| formula | space group | theory | volume per atom [Å^3/atom] |
|---|---|---|---|
| tetragonal ZrAlZn | I4mm | PBEsol | 17 |
| tetragonal CdHgS$_2$ | P$\bar{4}$m2 | CHGNet 0.3.0 (machine-learned potential) | 27 |